DFT results

Compound	Case	Theory	Remark	QTAIM charge of the reacting W atom at the transition state [e]	QTAIM charge of the reacting Hf atom at the transition state [e]	QTAIM charge of the reacting Cl atom at the transition state [e]
bare (110) face of tungsten	reaction HfCl4 → HfCl3* + Cl* at a full inhibitor layer of (dimethylamino)trimethylsilane (bound by SiMe3(NMe2) → SiC5H14N* + ½ H2; 2.0 per nm²), lateral cell area: 1.48 nm²	r2SCAN+rVV10	the inhibitors move aside, over an unknown barrier	0.02	1.88	-0.69